Simulation summary

Calculations on AlInP₂(112) (P4̄m2) [zincblende (110)] covered by KHgF₃(110) (Pm3̄m) with r2SCAN+rVV10 with HSE06 band edges yield a valence band offset Ev(KHgF₃) − Ev(AlInP₂) of -0.919 eV and a conduction band offset Ec(KHgF₃) − Ec(AlInP₂) of -0.939 eV.
With r2SCAN+rVV10 with HSE06 band edges, we obtain for ZnS(110) (F4̄3m) covered by YScO₃(100) (Pnma) a valence band offset Ev(YScO₃) − Ev(ZnS) of -1.56 eV and a conduction band offset Ec(YScO₃) − Ec(ZnS) of 1.34 eV.
With r2SCAN+rVV10, we obtain for CdGaON (space group No. 29) a ΔHf of -0.97 eV per atom.
With r2SCAN+rVV10 with HSE06 band edges, we obtain for the PbI₂ monolayer/In(001) interface (remark: this method failed a lab check: a barrier's change between two contacts, against spectra) a p-type barrier height of 2.82 eV.